Calculated properties

Within r²SCAN, Zn on Ce's site in ceria (CeO2) [Fm-3m] is found to have a unpaired electrons (charge +4) of 2, a unpaired electrons (charge +3) of 1, a unpaired electrons (charge +2) of 0.0, a unpaired electrons (charge +1) of 1, a unpaired electrons (charge 0) of 0.0 and a unpaired electrons (charge -2) of 0.0. Interstitial Li (Li_i) in ferroelectric orthorhombic zirconium oxide was studied in r²SCAN (remark: a lower state may be missing), where its unpaired electrons (charge +1) equals 0.0 and its unpaired electrons (charge 0) equals 1. Interstitial H (H_i) in cubic boron monoarsenide [F-43m] was studied in r²SCAN, where its unpaired electrons (charge +1) equals 0.0, its unpaired electrons (charge 0) equals 1, its unpaired electrons (charge -1) equals 0.0 and its local moment on the H atom (charge 0, in its PAW sphere) equals 0.01 μB. Within r²SCAN, a Co dopant on a Si site (Co_Si) in sinoite (disilicon dinitride oxide) is found to have a unpaired electrons (charge +1) of 0.0, a unpaired electrons (charge 0) of 5, a unpaired electrons (charge -1) of 4, a unpaired electrons (charge -2) of 3, a local moment on the Co atom (charge 0, in its PAW sphere) of 3.06 μB and a local moment on the Co atom (charge -1, in its PAW sphere) of 2.91 μB. Interstitial Ru (Ru_i) in diamond (carbon) was studied in r²SCAN (remark: the spin is unsure; a lower state may be missing), where its unpaired electrons (charge +2) equals 0.0, its unpaired electrons (charge +1) equals 1, its unpaired electrons (charge -1) equals 1, its local moment on the Ru atom (charge +1, in its PAW sphere) equals 0.43 μB and its local moment on the Ru atom (charge -1, in its PAW sphere) equals 0.12 μB. Interstitial Co (Co_i) in magnesium monoxide (MgO) was studied in r²SCAN (remark: a lower state may be missing), where its unpaired electrons (charge +3) equals 4, its unpaired electrons (charge +2) equals 3, its unpaired electrons (charge +1) equals 2, its unpaired electrons (charge 0) equals 1, its unpaired electrons (charge -1) equals 0.0 and its local moment on the Co atom (charge +3, in its PAW sphere) equals 2.68 μB. Within r²SCAN, an Ir dopant on a Ti site (Ir_Ti) in anatase (titanium(IV) oxide) (remark: the spin is unsure) is found to have a unpaired electrons (charge +5) of 0.0, a unpaired electrons (charge +4) of 1, a unpaired electrons (charge +3) of 2, a unpaired electrons (charge +2) of 3, a unpaired electrons (charge +1) of 2 and a unpaired electrons (charge 0) of 1. Within r²SCAN, a Nb dopant on a Si site (Nb_Si) in β-trisilicon tetranitride (remark: the spin is unsure) is found to have a unpaired electrons (charge +1) of 0.0, a unpaired electrons (charge 0) of 1, a unpaired electrons (charge -1) of 2, a unpaired electrons (charge -2) of 1, a unpaired electrons (charge -3) of 0.0 and a unpaired electrons (charge -4) of 1. Within r²SCAN, interstitial Co (Co_i) in cubic indium sesquioxide (remark: a lower state may be missing) is found to have a unpaired electrons (charge +4) of 1, a unpaired electrons (charge +3) of 0.0, a unpaired electrons (charge +2) of 3, a unpaired electrons (charge +1) of 2, a local moment on the Co atom (charge +4, in its PAW sphere) of 0.91 μB and a local moment on the Co atom (charge +2, in its PAW sphere) of 2.57 μB. A Cd dopant on a Ge site (Cd_Ge) in zincblende Ge0.5Si0.5 was studied in r²SCAN (remark: the spin is unsure), where its unpaired electrons (charge 0) equals 2, its unpaired electrons (charge -1) equals 1, its unpaired electrons (charge -2) equals 0.0, its local moment on the Cd atom (charge 0, in its PAW sphere) equals 0.14 μB and its local moment on the Cd atom (charge -1, in its PAW sphere) equals 0.07 μB. A P dopant on an Al site (P_Al) in ordered In0.75Al0.25As [P-43m] (atomically ordered alloy) was studied in r²SCAN+rVV10, where its unpaired electrons (charge +2) equals 0.0, its unpaired electrons (charge +1) equals 1, its unpaired electrons (charge 0) equals 0.0 and its local moment on the P atom (charge +1, in its PAW sphere) equals 0.10 μB. Within r²SCAN, a S dopant on an O site (S_O) in hafnium(IV) silicate (HfSiO4) [I41/amd] is found to have a unpaired electrons (charge +4) of 0.0, a unpaired electrons (charge +2) of 0.0, a unpaired electrons (charge +1) of 1, a unpaired electrons (charge 0) of 0.0, a unpaired electrons (charge -2) of 0.0 and a local moment on the S atom (charge +1, in its PAW sphere) of 0.49 μB.